First-principles data

diffusion of the B interstitial or interstitialcy along the Σ3 (112)[1-10] symmetric tilt grain boundary in diamond-cubic Si, charge state 0 | DD-PBE0 (remark: not checked against measurements; a filled level lies in the conduction band, so the defect's own charge may not be the cell's; its electronic state is unsure) | segregation energy from the same defect in bulk Si (negative if bound): -1.16 eV